Formula, Space group, Theory, Remark, Result
monoclinic C7H10O5, P21, r2SCAN+rVV10, -, electron mass (at 4° from a) 8.1 m_e; electron mass (at 4° from the normal to the ab plane) 39 m_e
orthorhombic ScHf3, Pmmn, r2SCAN meta-GGA, -, states at the Fermi level 0.68 per eV per atom
rhombohedral SrY3(BO3)4, R32, r2SCAN meta-GGA, -, mean Bader charge (Sr) 1.69 e; mean Bader charge (Y) 2.32 e; mean Bader charge (B) 2.42 e; mean Bader charge (O) -1.53 e
rhombohedral CsBiSeS, R3m, r2SCAN+rVV10 shifted to the HSE06 gap, -, calculated onset above band gap 0.63 eV; onset of direct absorption at 10 per μm 2.69 eV; direct absorption at 589 nm 0.00 per μm; efficiency of an ideal solar cell 0.5 μm thick by direct absorption 10.6 %
Rb3Sc3US8, R-3m, r2SCAN+rVV10, -, distance to the next valence band of its spin 0.03 eV
tetragonal Pt7InGe2Bi2, I4/mmm, r2SCAN meta-GGA, -, permittivity at 633 nm (ε1) -2.5; permittivity at 633 nm (ε2) 24
AgZnAl, P3m1, r2SCAN meta-GGA, -, permittivity at 633 nm (ε1) -28; permittivity at 633 nm (ε2) 27
monoclinic AgCrO4, P21/c, r2SCAN meta-GGA, -, electron density of states mass 4.8 m_e; effective density of conduction states at 300 K 2.6e+20 per cm³; distance to the next conduction band of its spin 0.22 eV; hole mass 12 m_e; hole density of states mass 10 m_e; effective density of valence states at 300 K 8.1e+20 per cm³
tetragonal ordered VW0.5Mo2.5, I4/mmm, r2SCAN meta-GGA, -, interband ε2 (3 eV) 21; interband ε2 (5 eV) 19
orthorhombic Ca3BiP, Pmmn, r2SCAN+rVV10, -, electron effective mass 0.49 m_e
monoclinic Y4Pt2Zn5, P2/m, r2SCAN meta-GGA, -, states at Fermi level with spin-orbit coupling 0.61 per eV per atom; cohesive energy with spin-orbit coupling 3.72 eV/atom
cubic La4Pd12Si, Im-3m, r2SCAN meta-GGA, -, bulk modulus 124 GPa
MgZrZnSn, Pmmm, r2SCAN meta-GGA, -, shear modulus 57.8 GPa; Young's modulus 142 GPa; Poisson ratio 0.23; density 6.36 g/cm³; hydrostatic bulk modulus 85.2 GPa; universal anisotropy index 0.10
NiPtF6, P-31c, r2SCAN+U, -, mean spins with what they induce (Ni) 2 μB
hexagonal YPtAs, P63/mmc, r2SCAN meta-GGA, "metallic, and in good metals electrons carry most of the heat", electronic thermal conductivity by Wiedemann Franz at 300 K 17 W/(m K); bulk over shear modulus 2.48; longitudinal sound speed 4.36 km/s; transverse sound speed 2.23 km/s; mean sound speed 2.50 km/s; Debye temperature 274 K; minimum lattice thermal conductivity 0.66 W/(m K)
monoclinic Na2CeSbTe4, P2/m, r2SCAN+rVV10, -, site moments (Ce) 1.04 μB
orthorhombic Sr2Pd5As4, Fmmm, r2SCAN meta-GGA, -, states at the Fermi level per eV per atom of its element (Sr 4d) 0.23; states at the Fermi level per eV per atom of its element (Pd 4d) 0.28; states at the Fermi level per eV per atom of its element (As 4s) 0.043; states at the Fermi level per eV per atom of its element (As 4p) 0.52
monoclinic Cu2Au6Al, C2/m, r2SCAN meta-GGA, -, interband ε2 (0.5 eV) 103; interband ε2 (0.75 eV) 65; interband ε2 (1 eV) 33; interband ε2 (1.25 eV) 18; interband ε2 (1.5 eV) 9.7; interband ε2 (2 eV) 6.3
monoclinic TiPt8Zn2, C2/m, r2SCAN meta-GGA, -, quadrupole coupling size (Zn) 6.67 MHz; highest NQR line (Zn) 1.92 MHz
monoclinic SbTeSe4, P2/m, r2SCAN+rVV10, -, elastic constant (C11) 78.1 GPa; elastic constant (C12) 29.6 GPa; elastic constant (C13) 19.9 GPa; elastic constant (C22) 82.9 GPa; elastic constant (C23) 16.3 GPa; elastic constant (C33) 37.1 GPa
orthorhombic CsMnN2, Cmce, r2SCAN meta-GGA, -, mean Bader basin volume (Cs) 33.8 Å³; mean Bader basin volume (Mn) 8.9 Å³; mean Bader basin volume (N) 16.6 Å³
orthorhombic TlAgThSe3, Cmcm, r2SCAN+rVV10 shifted to the HSE06 gap, -, calculated onset above band gap 0.38 eV; onset of direct absorption at 10 per μm 3.00 eV; direct absorption at 589 nm 0.00 per μm; efficiency of an ideal solar cell 0.5 μm thick by direct absorption 8.1 %
orthorhombic ZnScInSe3, Cmcm, r2SCAN+rVV10, -, quadrupole coupling size (Sc) 10.1 MHz; highest NQR line (Sc) 2.15 MHz; field gradient Vzz (In) 0.97 ×10²¹ V/m²; field gradient's asymmetry (In) 0.13; quadrupole coupling size (In) 18.2 MHz; highest NQR line (In) 3.03 MHz
orthorhombic ZnFeAlO4, Imma, HSE06 hybrid DFT, -, sizes of the largest moments within atomic spheres (Fe) 4.04 μB; sizes of the largest moments within atomic spheres (O) 0.19 μB